crystal  system  theory  remark  result
reaction NH₃* + Cl* → NH₂* + HCl* on Si-terminated Mo₅Si₃(110)  -  r2SCAN+rVV10//rev-vdW-DF2  not checked against measurements  reaction energy (each species adsorbed separately) 1.16 eV
reaction HfCpCl2* → HfCpCl* + Cl* on Si-terminated HfSi(210) (axes b < c < a)  -  optB88-vdW//rev-vdW-DF2  this method puts whole depositions too far uphill  reaction energy (each species adsorbed separately) 0.45 eV
the reaction SiClOC(CH3)(CHC(CH3)(O))* → SiOC(CH3)(CHC(CH3)(O))* + Cl* on Sc/Si-terminated ScSi(010) (axes c < a < b)  -  rev-vdW-DF2  not checked against measurements  reaction energy (each species adsorbed separately) -0.84 eV
Si(001)-(2×1):H  reaction Si(SiH3)4(g) + H* → Si(SiH3)3* + SiH4(g) (exchange with a surface group; the two bonds swap partners) at a surface Ge atom next to Ge, 2.36 nm² cell  rev-vdW-DF2//r2SCAN+rVV10  not checked against measurements  reaction energy (from the separated reactants to the separated products) -0.71 eV
the reaction SiFI2* → SiI2* + F* on Co/Si-terminated CoSi2(110)  -  rev-vdW-DF2  not checked against measurements; an adsorbate has partly split  reaction energy (each species adsorbed separately) 0.27 eV
RuHF₄(ads) → RuF₄(ads) + H(ads) on RuAl(110) with mixed Al/Ru termination  -  RPBE//rev-vdW-DF2  this method puts whole depositions too far uphill  reaction energy (each species adsorbed separately) -0.56 eV
bare monoclinic ZrO2(-111)  etch step *OH + *OH → *O + H2O(g) (H2O forming from OH and a neighbouring OH; once the site has reacted with 2 HF), 1.33 nm² cell  RPBE//r2SCAN+rVV10  not checked against measurements; the initial surface may have a lower form  reaction energy (to the separated products) 1.83 eV; reaction energy (to the adsorbed products, before desorption) 0.91 eV
reaction Rh(acac)(cod)* → Rh(CH3C(O)CHC(CH2)O)(cod)* + H* on Rh(211)  acac: acetylacetonate, cod: 1,5-cyclooctadiene  r2SCAN+rVV10//rev-vdW-DF2  this method puts whole depositions too far uphill; the slab's lower magnetic state isn't used  reaction energy (each species adsorbed separately) -0.61 eV
the reaction CH3C(O)2CHC(CH)O* → CH3C(O)2CHC(C)O* + H* on Ir(100)  -  r2SCAN+rVV10//rev-vdW-DF2  not checked against measurements  reaction energy (each species adsorbed separately) 0.00 eV
hydroxylated β-Ga2O3(010), with 5.8 terminal OH and 5.8 bridging OH per nm²  reaction O-H* + Ga(NMe2)3 → O-Ga(NMe2)2* + HNMe2 (first ligand exchange), 1.37 nm² cell  RPBE//r2SCAN+rVV10  not checked against measurements; other bonds change too  reaction energy (from the separated reactants to the adsorbed products, before desorption) 0.82 eV
*NH₃ + *O → *NH₂ + *OH on Pt(111)  -  RPBE//rev-vdW-DF2  not checked against measurements  reaction energy (each species adsorbed separately) 0.64 eV
CH₃CNCH(CH₂)CH₂(ads) → CH₂CH(CH₂)N(ads) + CH₃C(ads) on NiAl(100) with Al termination  -  rev-vdW-DF2  not checked against measurements  reaction energy (each species adsorbed separately) -0.71 eV